[GGA-PBEsol] La6YCd (Fm-3m): formation enthalpy = -0.1 eV per atom